DFT results

DFT (LDA) predicts that MgTl2SiSe4 (space group #121) (ε_biax = +1% in the (001) plane) has a volume of 24.8 Å³ per atom. DFT-r2SCAN predicts that NbRuPtCu (space group #47) has a volume of 14.4 Å³ per atom. DFT-r2SCAN predicts that AlB3P3As (space group #6) has a volume of 14.3 Å³ per atom. PET-OMat-S (machine-learned potential) gives Y6Pt3AlGa2 (space group #5) a volume of 23.2 Å³ per atom.